{"compound": "Al3La3Lu2O12", "space_group": "Ia-3d", "method": "HSE06", "calculated Eg (direct) [eV]": 5.04}
{"compound": "F11NTa2Zn2", "space_group": "I4/mmm", "method": "HSE06", "net magnetic moment μ [μB/atom]": 0.00}
{"compound": "CsPt5SnTe2", "space_group": "Pmma", "method": "r2SCAN", "mean atomic volume [A^3/atom]": 23.6}
{"compound": "O13Sn3Ta2Zn2", "space_group": "P-1", "method": "r2SCAN", "electronic dielectric permittivity εel (r2SCAN meta-GGA)": 4.41}
{"compound": "BIrNbPt6", "space_group": "P4/mcc", "method": "r2SCAN+rVV10", "net magnetic moment μ [μB/atom]": 0.00}
{"compound": "BaGa4La3", "space_group": "Pmmn", "method": "r2SCAN", "mean atomic volume [A^3/atom]": 30.0}
{"compound": "InMgTe2", "space_group": "R-3m", "method": "r2SCAN+rVV10", "density [g/cm³]": 4.58, "E_coh [eV/atom]": 2.95, "total density of states (TDOS) at EF [per eV per atom]": 0.012}
{"compound": "Sc3Ni2Ga9", "space_group": "Immm", "system": "(011) surface, no spin", "method": "r2SCAN", "γ_surf [J/m2]": 1.21}
{"compound": "CdZnBe2Te4", "space_group": "Pc", "system": "carriers: holes", "method": "HSE06 with spin-orbit coupling where it matters, averaged at 300 K, over all directions", "average hole effective mass (HSE06) [m₀]": 0.45}
{"compound": "Na2Al2Te3S", "space_group": "Cmcm", "method": "HSE06", "calculated Eg (direct) [eV]": 2.59, "calculated electronic band gap Eg with SOC included [eV]": 2.39}
{"compound": "Cl4SSc4Se3", "space_group": "P21/m", "method": "r2SCAN+D4", "compression modulus [GPa]": 29}
{"compound": "(01-12) Hg7Mg8Ti surface", "space_group": "R3m", "method": "RPBE", "H adsorption energy (RPBE) [eV]": -0.13}
{"compound": "Ba9(AsO5)(AsO4)5", "space_group": "P1", "method": "r2SCAN+rVV10", "ΔHf [eV/atom]": -2.49}
{"compound": "(001) AgCuNa2PdPt surface", "space_group": "Cm", "method": "r2SCAN", "non-dissociative H2O adsorption energy with the r2SCAN functional [eV]": -0.69}
{"compound": "CSn2Zr6", "space_group": "Fm-3m", "method": "r2SCAN", "calculated bandgap [eV]": 0.00}
{"compound": "Eu3Sb4Zn2", "space_group": "C2/m", "method": "r2SCAN+rVV10", "compression modulus [GPa]": 46}
{"compound": "RbLiO2", "space_group": "P21/c", "method": "r2SCAN", "energy of the self-trapped hole level above the valence band maximum [eV]": 2.87, "self-trapping energy EST of a hole [eV]": 1.28}
{"compound": "pyrochlore Ce2La2O7", "method": "HSE06", "calculated Eg (direct) [eV]": 4.02}
{"compound": "AsHf3N3", "space_group": "P-31m", "method": "r2SCAN", "ΔHf [eV/atom]": -1.56}
{"compound": "(110) Co4Ge10Lu5 surface", "space_group": "P4/mbm", "system": "no spin", "method": "r2SCAN", "electron work function [eV]": 3.58}
{"compound": "KMg2(BF4)F4", "space_group": "P21/m", "method": "r2SCAN", "surface energy weighted by Wulff facet area fractions [J/m2]": 0.27, "percentage area of the main crystallographic form in the equilibrium habit [%]": 54, "degree of flatness of the equilibrium particle shape": 2.03, "Wulff shape elongation": 1.64, "degree of sphericity of the equilibrium crystal habit": 0.76, "formation energy of a 5 nm nanoparticle [eV/atom]": -3.427}
{"compound": "Al3Ir4KSn", "space_group": "P4/nmm", "method": "HSE06", "calculated bandgap [eV]": 0.00}
{"compound": "InPt2Se3", "space_group": "P-3m1", "method": "r2SCAN", "density [g/cm³]": 9.47, "decomposition energy ΔEd (compound minus competing phases) [meV atom⁻¹]": 13, "E_coh [eV/atom]": 4.07, "total density of states (TDOS) at EF [per eV per atom]": 0.23}
{"compound": "NiPb26S27", "space_group": "R3m", "method": "r2SCANh", "mean atomic volume [A^3/atom]": 26.1}
{"compound": "Ru2Al2Si", "space_group": "I4mm", "method": "r2SCAN", "shear modulus G [GPa]": 139, "Young's modulus (Y) [GPa]": 342}
{"compound": "HfNi4Cu", "space_group": "R3m", "method": "r2SCAN", "remark": "the magnetic order is undecided", "highest magnetic moment on any atom [Bohr magnetons]": 0.17, "net magnetization [T]": 0.03, "spin polarization ratio at the Fermi energy (absolute value) [%]": 30, "magnetic energy difference ΔE = E_other − EFM (lowest-energy other order) [meV per magnetic atom]": 0.0}
{"compound": "orthorhombic O6Ta2Zn", "experiment": "band gap = 4.36 eV", "method": "HSE06", "calculated bandgap [eV]": 5.47}
{"compound": "Pb7GdTh7CmCl48", "space_group": "P3", "method": "r2SCAN+rVV10", "mean atomic volume [A^3/atom]": 30.8}
{"compound": "CdGeIn3N5", "space_group": "P21", "method": "the study of doping limits (r2SCAN, against HSE06's band edges)", "n-type doping limit below the CBM [eV]": -1.72, "p-type Fermi level limit above Ev [eV]": 2.25}
{"compound": "FeOsSi4", "space_group": "P4/mmm", "system": "no spin", "method": "r2SCAN", "mean atomic volume [A^3/atom]": 13.5}
{"compound": "(001) CaO4Sc2 surface", "space_group": "Pnma", "method": "G0W0@r2SCAN, with the vacuum from r2SCAN", "ionisation potential of the most stable crystal face from one-shot GW [eV]": 7.28, "E_vac − E_CBM (G0W0, most stable face) [eV]": 1.20}
{"compound": "(001) Fe6Na5O12 surface", "space_group": "P-1", "method": "r2SCAN+U+rVV10", "γ_surf [J/m2]": 0.58}